Computed values

1. K2CdSnS3Se (space group Cm): DFT-HSE06 mean distance from the K site to its 4 nearest neighbours 3.218 Å
2. K2TeS3 (space group #9): DFT-PBEsol mean distance from the K site to its 4 nearest neighbours 3.158 Å
3. K2CdSiS3Te (space group #8): DFT-HSE06 mean distance from the K site to its 4 nearest neighbours 3.222 Å